Simulation summary

* monoclinic Sr2Pt2Al3 (space group C2/m): MACE-MPA-0 (machine-learned potential) shear modulus (Hill average) 36.58 GPa, Young's modulus (Hill average) 92.23 GPa, Poisson's ratio (Hill average) 0.261, longitudinal speed of sound in a polycrystal 4.073 km/s, transverse speed of sound in a polycrystal 2.318 km/s, elastic Debye temperature 271.6 K
* trigonal Ba3Nb2TiO9 (space group P-3m1): SevenNet-l3i5 (machine-learned potential) shear modulus (Hill average) 79.22 GPa, Young's modulus (Hill average) 202.9 GPa, elastic constant C11 257.6 GPa, elastic constant C12 100.5 GPa, elastic constant C13 104.4 GPa, elastic constant C33 255.9 GPa
* orthorhombic Hf3TiCr2Si4 (space group Amm2): SevenNet-0 (machine-learned potential) shear modulus (Hill average) 59.15 GPa, Young's modulus (Hill average) 158.4 GPa, highest zone-centre vibration of the computed cell 489.7 cm⁻¹, Poisson's ratio (Hill average) 0.339, longitudinal speed of sound in a polycrystal 5.351 km/s, transverse speed of sound in a polycrystal 2.643 km/s
* tetragonal TaW8 (space group I4/mmm): SevenNet-0 (machine-learned potential) shear modulus (Hill average) 31.69 GPa, Young's modulus (Hill average) 91.69 GPa, elastic constant C11 342.1 GPa, elastic constant C12 247.4 GPa, elastic constant C13 259.1 GPa, elastic constant C33 359.9 GPa
* monoclinic Cd2Zn2Te3S (space group Cm): Stillinger-Weber (force field) shear modulus (Hill average) 23.78 GPa, Young's modulus (Hill average) 62.41 GPa, highest zone-centre vibration of the computed cell 393.5 cm⁻¹, energy of mixing from CdZnTe2 and CdZnS2 in the P3m1 structure 32.71 meV/atom, Poisson's ratio (Hill average) 0.312, longitudinal speed of sound in a polycrystal 3.947 km/s
* BeZnTe2 (space group Pmc21): PET-MAD-S 1.6 (machine-learned potential) shear modulus (Hill average) 30.45 GPa, Young's modulus (Hill average) 76.02 GPa, Poisson's ratio (Hill average) 0.248, longitudinal speed of sound in a polycrystal 4.122 km/s, transverse speed of sound in a polycrystal 2.385 km/s, elastic Debye temperature 267.6 K
* rhombohedral NaLi4NBr2 (space group R-3m): MACE-MPA-0 (machine-learned potential) shear modulus (Hill average) 24.56 GPa, Young's modulus (Hill average) 60.04 GPa, elastic constant C11 73.01 GPa, elastic constant C12 27.52 GPa, elastic constant C13 13.15 GPa, elastic constant C33 71.84 GPa
* tetragonal TiNb2Cu (space group P4mm): PET-MAD-S 1.6 (machine-learned potential) shear modulus (Hill average) 39.92 GPa, Young's modulus (Hill average) 108.9 GPa, elastic constant C11 177.8 GPa, elastic constant C12 139.6 GPa, elastic constant C13 94.50 GPa, elastic constant C33 186.7 GPa
* rhombohedral Ti2Pt2GeSi (space group R3m): PET-OMAD-S (machine-learned potential) shear modulus (Hill average) 63.35 GPa, Young's modulus (Hill average) 168.4 GPa, elastic constant C11 259.9 GPa, elastic constant C12 121.9 GPa, elastic constant C13 109.9 GPa, elastic constant C33 273.9 GPa
* Al4NP3 (space group Cm): GFN1-xTB (tight binding) shear modulus (Hill average) 36.88 GPa, Young's modulus (Hill average) 94.61 GPa, Poisson's ratio (Hill average) 0.283, Vickers hardness (empirical estimate) 5.569 GPa
* monoclinic ZnCdW2Se8 (space group P2): PET-OMat-S (machine-learned potential) shear modulus (Hill average) 19.09 GPa, Young's modulus (Hill average) 50.33 GPa, highest zone-centre vibration of the computed cell 244.4 cm⁻¹, Poisson's ratio (Hill average) 0.318, longitudinal speed of sound in a polycrystal 3.188 km/s, transverse speed of sound in a polycrystal 1.646 km/s
* NaMg2AlSe4 (space group I-42m): vdW-DF2 shear modulus (Hill average) 14.93 GPa, Young's modulus (Hill average) 39.68 GPa, elastic constant C11 56.80 GPa, elastic constant C12 30.44 GPa, elastic constant C13 33.41 GPa, elastic constant C33 42.11 GPa
* monoclinic Cs7NaTe8 (space group Cm): PET-OMat-S+D3(BJ) (machine-learned potential) shear modulus (Hill average) 7.25 GPa, Young's modulus (Hill average) 18.42 GPa, highest zone-centre vibration of the computed cell 169.1 cm⁻¹, energy of mixing from NaTe and CsTe in the Pbam structure 25.31 meV/atom, Poisson's ratio (Hill average) 0.271, longitudinal speed of sound in a polycrystal 2.189 km/s
* monoclinic AgGe2As3 (space group Cc): MACE-MPA-0 (machine-learned potential) shear modulus (Hill average) 12.51 GPa, Young's modulus (Hill average) 34.58 GPa, Poisson's ratio (Hill average) 0.382, longitudinal speed of sound in a polycrystal 3.484 km/s, transverse speed of sound in a polycrystal 1.523 km/s, elastic Debye temperature 176.2 K
* FrRbK2Br4 (space group P2/m): PET-MAD-S 1.6 (machine-learned potential) shear modulus (Hill average) 7.02 GPa, Young's modulus (Hill average) 17.64 GPa, highest zone-centre vibration of the computed cell 122.3 cm⁻¹, Poisson's ratio (Hill average) 0.256, longitudinal speed of sound in a polycrystal 2.470 km/s, transverse speed of sound in a polycrystal 1.414 km/s
* orthorhombic Sr4RuGaO8 (space group Cmmm): SevenNet-l3i5 (machine-learned potential) (remark: not the ground state) shear modulus (Hill average) 51.67 GPa, Young's modulus (Hill average) 134.3 GPa, Poisson's ratio (Hill average) 0.300